Computed values

| compound | symmetry | case | theory | remark | highest direction-averaged electron power factor (PF), modelled by a fit to full matrix elements [μW/(cm K²)] |
|---|---|---|---|---|---|
| InSe | R3m | - | a model fitted to full electron-phonon transport (PBEsol, on bands fitted to HSE06's, with spin-orbit coupling) | not converged | 10 |
| WMoSe4 | P-6m2 | carriers: electrons | a model fitted to full electron-phonon transport (PBEsol, on bands fitted to HSE06's, with spin-orbit coupling) | - | 52 |
| BeCd3Te4 | I-42m | carriers: electrons | a model fitted to full electron-phonon transport (PBEsol, on bands fitted to HSE06's, with spin-orbit coupling) | - | 8.1 |